First-principles data

Ta12Os3Ru (I4/mmm); r2SCAN; computed band gap: 0.00 eV
GdO2 (Fm-3m); HISS; computed band gap: 0.00 eV
W2Mo2SeTe7 (P3m1), -1% [1-100] uniaxial strain; rev-vdW-DF2; computed band gap: 0.52 eV
AlB2-type NbB2 (P6/mmm); GW (G0W0 from PBE); computed band gap: 0.00 eV; vs experimental value: band gap 0 eV (AlB2 type, a metal, no gap)
CoSn8 (P-62m); vdW-DF2; computed band gap: 0.00 eV
Fe7Co2Al3 (C2/m); PBEsol+DMFT; computed band gap: 0.00 eV
Ni2In (Pnma), +1.5% uniaxial strain along [001]; WC; computed band gap: 0.00 eV
Ta2N (P-31m), +1.5% biaxial strain in the (0001) plane, other dimensions held; PBEsol; computed band gap: 0.00 eV; vs experimental value: unstrained Ta2N (hexagonal, P63/mmc): band gap 0 eV (metallic, no gap)
K4HF3 (Pm-3m); evGW0@PBEsol; computed band gap: 7.75 eV
Hf6CoSe2 (P-62m); r2SCAN+rVV10; computed band gap: 0.00 eV
Zr5TaGe4 (P4/m), under biaxial strain of +2% in the (001) plane, other dimensions fixed; r2SCAN; computed band gap: 0.00 eV
Co3RuNi4Si4 (Cm); HSE06; computed band gap: 0.00 eV
SrLa2Pd9 (R-3m), at 8 GPa; PBEsol+DMFT; computed band gap: 0.00 eV
MoRu3Ni2 (Amm2), +1% [100] uniaxial strain; HSE06; computed band gap: 0.00 eV
Cd3Be2Se3Te2 (R3m), under 4 GPa; HSE06; computed band gap: 0.00 eV
SnC2N2O2 (P-1); DD-r2SCANH; computed band gap: 5.22 eV
Li3MgW2Pd18 (I4mm); HSE06; computed band gap: 0.00 eV
V6Cr5In (Immm); HISS; computed band gap: 0.00 eV
Sc4ZrN (C2/c); r2SCAN; computed band gap: 0.00 eV
C10H8Br2Cl2N2Pt (P-1), at 4 GPa; r2SCANh; computed band gap: 2.61 eV
BaSr5O6 (C2/m); HSE06; computed band gap: 4.44 eV
V6CrGe (Pm-3), +1.2% [001] uniaxial strain; PBEsol; computed band gap: 0.00 eV
C9H7Bi3 (P-1); LDA; computed band gap: 0.00 eV
Ti3Cr3CN5 (P3m1); r2SCAN; computed band gap: 0.00 eV
TiAlTa2O8 (I-4); r2SCAN; computed band gap: 0.26 eV
LaCdPS (R-3m); r2SCAN; computed band gap: 0.97 eV
NbSiSe (P4/nmm); LDA; computed band gap: 0.00 eV
Na3InCl6 (R3), under 1 GPa; LDA; computed band gap: 3.52 eV
Mo3IrN (Pm-3m), using the Cr3IrN cell parameters; HSE06; computed band gap: 0.00 eV
CsLiZnTe2 (I-4m2); DD-RSH-CAM; computed band gap: 2.96 eV
Au2HgSiSSe3 (Cm); PBE0; computed band gap: 1.77 eV
GaGdO3 (Cmcm); r2SCAN+SOC; computed band gap: 3.81 eV